Computed values

compound  space group  system  method  remark  result
alpha-Al2O3  -  H–Ga defect pair (H_i–Ga_Al), charge-state-specific ground-state geometry  HSE06  not checked against measurements  lowest eigenvalue of the elastic dipole tensor in charge state +1, with the Fermi level at the VBM (positive for lattice expansion) 3.6 eV; middle principal elastic dipole moment at charge +1, Fermi level at VBM (sign convention: positive expands the crystal) 8.7 eV; largest eigenvalue of the defect force-dipole tensor at charge +1, with the Fermi level at the valence band edge (positive when the defect expands the lattice) 15.7 eV
4H-SiC  P63mc, no. 186  Cl–Be defect pair (Cl_C–Be_Si), charge-state-specific ground-state geometry  r2SCAN  not checked against measurements  lowest eigenvalue of the elastic dipole tensor in charge state +1, with the Fermi level at the VBM (positive for lattice expansion) 6.8 eV; middle principal elastic dipole moment at charge +1, Fermi level at VBM (sign convention: positive expands the crystal) 11.2 eV; largest eigenvalue of the defect force-dipole tensor at charge +1, with the Fermi level at the valence band edge (positive when the defect expands the lattice) 12.0 eV
wurtzite GaN  -  Sn–Li defect pair (Sn_Ga–Li_Ga), charge-state-specific ground-state geometry  r2SCAN  the spin is unsure; not checked against measurements  lowest eigenvalue of the elastic dipole tensor in charge state +1, with the Fermi level at the VBM (positive for lattice expansion) 7.4 eV; middle principal elastic dipole moment at charge +1, Fermi level at VBM (sign convention: positive expands the crystal) 9.4 eV; largest eigenvalue of the defect force-dipole tensor at charge +1, with the Fermi level at the valence band edge (positive when the defect expands the lattice) 11.1 eV
alpha-quartz SiO2  -  Li–C defect pair (Li_i–C_O), charge-state-specific ground-state geometry  DD-r2SCAN  the supercell may bias an open shell's anisotropy; not checked against measurements  minimum principal component of the elastic dipole tensor for q = 0 (positive = expansive) -2.1 eV; intermediate eigenvalue of the elastic dipole tensor in charge state 0 (positive for lattice expansion) 4.4 eV; highest principal component of the elastic dipole tensor, P_max (charge state 0, positive for expansion of the host) 5.6 eV
ferroelectric orthorhombic HfO2  -  Y–Mg defect pair (Y_Hf–Mg_Hf), charge-state-specific ground-state geometry  DD-r2SCAN  the supercell may bias an open shell's anisotropy; not checked against measurements  minimum principal component of the elastic dipole tensor for q = 0 (positive = expansive) -0.1 eV; intermediate eigenvalue of the elastic dipole tensor in charge state 0 (positive for lattice expansion) 13.8 eV; highest principal component of the elastic dipole tensor, P_max (charge state 0, positive for expansion of the host) 20.5 eV
wurtzite AlN  P63mc, no. 186  S–B defect pair (S_N–B_Al), charge-state-specific ground-state geometry  HSE06  not checked against measurements  lowest eigenvalue of the elastic dipole tensor in charge state +1, with the Fermi level at the VBM (positive for lattice expansion) -3.4 eV; middle principal elastic dipole moment at charge +1, Fermi level at VBM (sign convention: positive expands the crystal) 1.7 eV; largest eigenvalue of the defect force-dipole tensor at charge +1, with the Fermi level at the valence band edge (positive when the defect expands the lattice) 8.3 eV